Calculated properties

We ran DFT-HSE06 on near-interfacial V_O defect with one F atom added, a-Al2O3 on a-SiO2 (at a depth of 0.6 Å in amorphous Al2O3 from interface 1) (remark: one site in one model; a lower structure may be missing; includes a wider rearrangement of the stack; an unsure charge correction; not checked against measurements) and found that its Eb(F) referenced to F interstitial 4.7 Å inside a-SiO2, bound > 0, EF = EV of a-Al2O3 is 2.41 eV.